DFT results

Task: estimate the DFT-r2SCAN result for Tc$_3$Zr$_2$Si$_4$ in P2$_1$/c, no. 14.
Answer: mass density 7.22 g/cc, formation energy with respect to competing phases 27 meV per atom, crystal binding energy relative to isolated atoms 6.22 eV atom⁻¹ and D(E$_F$) 0.62 per eV per atom

Q: What does r2SCAN+rVV10 give for LaGaTe2 in P21/m?
A: The mass density is 6.56 g/cc, the formation energy with respect to competing phases is 23 meV per atom and the crystal binding energy relative to isolated atoms is 4.33 eV atom⁻¹.

Q: What does DFT-r2SCAN give for Ga$_3$Fe$_2$ in P$\bar{3}$m1, no. 164?
A: The mass density is 7.25 g/cc, the formation energy with respect to competing phases is 8 meV per atom, the crystal binding energy relative to isolated atoms is 3.67 eV atom⁻¹ and the D(E$_F$) is 0.30 per eV per atom.

Task: estimate the DFT-r2SCAN result for Nb$_3$HfC$_4$ in Pm$\bar{3}$m, no. 221.
Answer: mass density 9.10 g/cc, formation energy with respect to competing phases 13 meV per atom, crystal binding energy relative to isolated atoms 7.76 eV atom⁻¹ and D(E$_F$) 0.31 per eV per atom

Task: estimate the DFT (LDA) result for Chevrel-phase Mo$_6$NaSe$_8$.
Answer: mass density 6.95 g/cc, formation energy with respect to competing phases 31 meV per atom and D(E$_F$) 0.60 per eV per atom

Task: estimate the DFT-r2SCAN result for kesterite SnBeCu$_2$Se$_4$.
Answer: mass density 5.50 g/cc, formation energy with respect to competing phases 19 meV per atom and crystal binding energy relative to isolated atoms 3.60 eV atom⁻¹

Q: What does DFT-r2SCAN give for Mo$_3$Ba$_4$O$_{10}$ in I4/mmm, no. 139?
A: The mass density is 6.81 g/cc, the formation energy with respect to competing phases is 1 meV per atom, the crystal binding energy relative to isolated atoms is 5.82 eV atom⁻¹ and the D(E$_F$) is 0.30 per eV per atom.

Q: What does DFT-r2SCAN give for AlTc$_2$ in I4/mmm, no. 139?
A: The mass density is 8.87 g/cc, the formation energy with respect to competing phases is -112 meV per atom, the crystal binding energy relative to isolated atoms is 5.83 eV atom⁻¹ and the D(E$_F$) is 0.57 per eV per atom.
In the lab, it shows a density of 8.895 g/cm³ (X-ray).